Calculated properties

crystal & system & functional & remark & nuclear quadrupole coupling constant C_Q of ¹⁷O [MHz] \\
\hline
InGaZnO4 in a low-density amorphous state at 4.75 g/cm³ & O atom (bonded to 2 In and 1 Ga at 1.89 to 2.04 Å), defect-free quenched configuration #8 & HSE06 on r2SCAN geometries & such values missed their lab check; a learned potential made the glass & 4.78 \\